First-principles data

According to r²SCAN+rVV10, the reaction Sr-O + H2O → Sr-OH + H-O of one molecule with one Sr-O bond in a-SrTiO3 (at one 2.59 Å bond picked as typical, with the attacked Sr bonded to 7 O, and the leaving O to 1 Ti and 3 Sr at angles of 89°, 97° and 110° to the bond, in the product) (remark: a learned potential made the glass; other bonds change too; the attacked bond doesn't fully break) has a partial charge of the attacked strontium from Bader analysis of 1.62 e, a Bader charge of the leaving oxygen of -1.36 e, a QTAIM charge of the molecule's O atom of -1.32 e and a Bader charge on the transferred H atom of 0.63 e.